Simulation summary

1. TiWO4 (titanium tungsten oxide) (Pc, #7): MACE-MPA-0 (machine-learned potential) B0 134 GPa
2. Mn-Sn compound Mn3Sn (P63/mmc, #194), (0001) surface plane, thickness t = 6.4 Å: DFT (r2SCAN) (remark: doubtful: it includes the strain energy of another functional's geometry) surface energy 1.1 J/m²
3. Nb3CP2 (R32), neutral P vacancy, 24-atom cell, from the pure elements: DFT (PBE) (remark: doubtful: it includes the strain energy of another functional's geometry) formation enthalpy 2.7 eV
4. Al2In3P3Sb2 (Cm): DFT (r2SCAN) average electron effective mass 0.10 mₑ
5. Al4 As1 Sb3 (Cm, #8), neutral Sb on the As site (Sb_As), 32-atom supercell: DFT (PBEsol) mean outward relaxation of the nearest neighbours around the defect 0.151 Å, maximum displacement of a host atom from its unrelaxed position 0.157 Å
6. Hf2ZrS2Se4, Sc substituting for Hf (next to 1 S and 5 Se) in a sheet, 1 in 6: DFT (PBE) lattice parameter a 3.708 Å, unit-cell parameter b 19.45 Å, distance between the outermost atomic planes 3.243 Å, avg. dopant–NN distance (6 neighbors) 2.688 Å, per-atom area change ΔA/A0 -0.742 %
7. InAlSb2 (indium aluminum antimonide) (R3m, #160): MS2 calculated lowest direct bandgap 0.853 eV
8. TiO2 (Pnma), N substituting for O (2-fold site), 12.5% N: DFT (PBEsol) calculated largest spacing between adjacent energy levels near the Fermi level 1.318 eV, calculated energy of the lowest unoccupied state relative to the highest occupied state 0.000 eV [observed: undoped TiO2 (anatase, I41/amd): band gap = 3.2 eV (bulk)]
9. In2PSb (R3m): DFT (LDA) average DOS within approximately ±0.4 eV of the Fermi level 0.073 states/eV per atom
10. As1 S1 Se2 Tl3 (Cm, #8), (010) surface plane, thickness t = 14.4 Å: MS2 E_vac − E_CBM 3.5 eV
11. Br2 In1 Sb4 Sc1 Se8, nanosheet: hybrid DFT (HSE06) E_vac − E_CBM 4.1 eV
12. C2 Ge1 Si5 (R3m, #160), (11-20) surface plane, thickness t = 8.2 Å: PBE+D3 WF 4.6 eV
13. Na-Mg-Sn compound Na2MgSn (P63/mmc, #194), (10-10) surface plane, thickness t = 13.0 Å: DFT (PBEsol) surface energy 0.8 J/m²
14. Hf1 S6 Se2 Sn3, nanosheet: DFT (r2SCAN) mixing enthalpy ΔH_mix with respect to Sn2S3Se and Hf2S3Se in the same 2D structure 42.83 meV per atom
15. C1 Ga2 O1 (R3m, #160), (11-20) surface plane, thickness t = 8.2 Å: DFT (PBEsol) IP 5.0 eV
16. Ni6GaSi (nickel gallium silicide) (P4/mmm, #123): revTPSS max. atomic spin moment ms 0.218 Bohr magnetons
17. Ga5PAs4 (Cm), Si substituting for As (site 1 of 4), 1 in 20: DFT (PBEsol) (remark: doubtful) energy of substitution 1.2 eV
18. Ge1 Hf2 N8 Si3 (Pm, #6): DFT (PBE) (remark: doubtful) orientationally averaged effective hole mass (harmonic average) 1.594 mₑ
19. MgZnSe2 (magnesium zinc selenide) (R3m, #160), (11-20) surface plane, thickness t = 4.0 Å: RPBE IP 6.1 eV
20. 1T-HfS2 (P-3m1), sheet, 1 layer: r2SCAN+D3(BJ) IP 6.7 eV
21. InAl2GaSe6 (Cm), sheet, 2 layers: DFT (LDA) (remark: doubtful) IP 5.9 eV
22. TiCrC2 (titanium chromium carbide) (R-3m, #166), (11-20) surface plane, thickness t = 5.9 Å: MACE-MPA-0 (machine-learned potential) surface energy 2.8 J/m²
23. Li-Cd-Ag-Sn compound Li3Cd3Ag6Sn4 (Cm, #8): PET-MAD-S 1.6 (machine-learned potential) ΔHf -0.1 eV/atom
24. SrCaPbTiO6 (I-4): MACE-MPA-0 (machine-learned potential) ΔHf -2.5 eV/atom